DFT results

Compound, System, Theory, Remark, Thermodynamic charge-state transition energy (+2/0) measured from the valence band top of amorphous Hf0.5Zr0.5O2 [eV]
an O vacancy near the interface of amorphous Hf0.5Zr0.5O2 on amorphous SiO2, "3.1 Å into the amorphous SiO2 from interface 1, at a site bonded to 2 Si", r2SCAN, one site in one model; not converged with the cell's size; the same calculation in HSE06 missed its lab check, 2.05